Computed values

Compound  Symmetry  Functional  Magnetic moment per atom [Bohr magnetons per atom]
trigonal Li₃InBi₂  #164  r²SCAN+rVV10  0.00
monoclinic Sc₂CuGe  #11  r²SCAN  0.20
ThMnSi2  Cmcm  r²SCAN  0.00
orthorhombic CuMnVO₄  #63  r²SCAN+U+rVV10  0.00